Computed values

- monoclinic In3AsSe3 (Cm): HSE06 calculated min. direct gap 0.93 eV
- rhombohedral ScOF(0001) slab (R-3m): r2SCAN+rVV10 surface energy 0.58 J/m²
- monoclinic Nb6C5 (C2/m): r2SCAN formation energy -0.64 eV/atom
- tetragonal Ba4TiBi4 (P4_2/nmc): r2SCAN+rVV10 G 15 GPa, Young's modulus 39 GPa
- W3MoSe8 (P-6m2): r2SCAN+rVV10 bulk modulus K 52 GPa
- tetragonal ordered ZnSe0.2S0.8 (I-4m2): r2SCAN electron effective mass for density of states calculations 0.18 mₑ, density of states effective mass of holes mdh 1.79 mₑ, smallest splitting between the lowest and next conduction bands near the conduction band minimum 1.11 eV, minimum directional electron effective mass 0.19 mₑ, largest principal value of the conduction-band effective mass tensor 0.19 mₑ, energy separation between the CBM and the opposite-spin conduction band edge 0.00 eV
- orthorhombic Ti2Cd3Al (Cmcm): r2SCAN maximum atomic magnetic moment μ_max 0.70 Bohr magnetons, saturation magnetisation μ_0M_s 0.00 T, unsigned degree of spin polarisation at EF 0.00 %, ferromagnetic stabilization energy relative to the lowest competing magnetic order -26 meV per magnetic atom
- cubic SrSnTe2 (Fd-3m), Sr-site Na (Na(Sr)): the study of a defect (r2SCAN, against HSE06's band edges, with one trapped carrier's self-interaction removed) ΔHf of the defect at EF = E_VBM + Eg/2 in its most favorable growth limit -0.46 eV